At the SevenNet-0 (machine-learned potential) level, rhombohedral FeCrO3 (R3c) (+1% biaxial strain in the (0001) plane) shows an average volume per atom of 11 Å3/atom.
At the PBE level, cubic iron monosilicide (P213) (on the lattice of RuSi) shows a net magnetization of 0.5 Bohr magnetons per atom. As measured, unstrained FeSi (phase not stated) has a saturation moment per atom of 0.1 μB (5 K, disordered alloy, per Fe atom, magnetisation measurements).
According to PBE, hexagonal V3Ga3N8 (P-6) (remark: doubtful: the gap is so narrow that the bands may be crossed or inverted) has a calculated lowest direct bandgap of 0.607 eV.
At the PBEsol level, tetragonal silver antimony diselenide (P4/mmm) (+0.75% uniaxial strain along [110]) shows an average volume per atom of 23 Å3/atom.